* Cs3TlZn2Br8 (space group P-3m1): r2SCAN+rVV10 volume 37.9 Å³/atom
* La6RuAu5 (space group Immm): r²SCAN volume 25.9 Å³/atom
* V6Au2CN (space group P4/mmm): r²SCAN volume 12.8 Å³/atom
* Cs2AgInAt6 (space group Fm-3m): r2SCAN+rVV10 volume 44.3 Å³/atom